## TaRuFeAl(110) (F-43m, cubic), film 17.0 angstroms in thickness
PET-OMat-S+D3(BJ) (machine-learned potential) results
E_surf: 3.33 J m-2

## LaCuW2O8 (P-1), N substituting for O (site 7 of 8), 1 in 16
DD-RSH-CAM results
calculated HOMO-LUMO energy gap ΔEHL: 3.819 eV
M_tot per cell: 1 Bohr magnetons
largest single-site spin moment (m_max): 0.884 Bohr magnetons